Calculated properties

## HfO2 (polar orthorhombic, No. 29) doped with Mg and Mo on 6.25% and 6.25% of the cation sites respectively, no applied stress, random alloy modelled by one Hf28Mg2Mo2O64 SQS, single-domain, axis convention: 1 the longest axis, 3 parallel to P on the fluorite-referenced branch
DFT (LDA) results
remark: not checked against measurements
elastic constant C44: 88 GPa
elastic constant C55: 90 GPa
elastic constant C66: 127 GPa

## monoclinic ZrO2, Sc_Zr center, charge +1, spin 1, about C1 symmetry, nucleus: Zr with 7 O at 2.06 to 2.25 Å, 2.19 Å from the atom with the most spin
hybrid DFT (HSE06) results
remark: a lower, rearranged state exists; the isotropic part is numerically unsure by about 3 MHz; the isotropic part lacks core polarization
isotropic ⁹¹Zr hyperfine coupling a: 5.34 MHz